InGaZnO4 with an amorphous structure, Ga atom (bonded to 4 O; 3.02 Å from the defect) at an O vacancy holding one H (charge -1; as H on metal; the missing O was bonded to 3 In and 1 Zn; nearest metals In at 2.1 Å, Zn at 2.3 Å, In at 2.5 Å, In at 2.8 Å and Ga at 3.0 Å)
functional: HSE06 on r2SCAN geometries
remark: such values missed their lab check; a learned potential made the glass; it may ionize in a larger cell; metals trap two of the electrons, and in HSE06 such forms are almost never as stable as charge +1; includes a lasting rearrangement of the glass
gallium-71 quadrupolar coupling C_Q: -18.4 MHz